## amorphous InGaZnO_x (In/Ga/Zn molar ratio 2/1/1), metal atom (of those within 4 Å) whose 1s level changes most at an O vacancy (charge +2)
r²SCAN ΔSCF results
remark: not checked against measurements; a learned potential made the glass; some sites include a lasting rearrangement of the glass
intersite spread in the chemical shift of the Ga 2p photoelectron binding energy (1σ, restricted to the 4 sites where that atom is Ga): 0.50 eV
intersite spread in the chemical shift of the In 3d photoelectron binding energy (1σ, restricted to the 13 sites where that atom is In): 0.41 eV